Computed values

crystal	symmetry	theory	remark	energy of mixing from NiS6F2 and NiSe6F2 in the P-1 structure [meV/atom]
NiSeS5F2	P1	PET-MAD-S 1.6 (machine-learned potential)	doubtful: it includes the strain energy of another functional's geometry	0.344
NiSe5SF2	P1	DFT-HSE06	doubtful: it includes the strain energy of another functional's geometry	13.88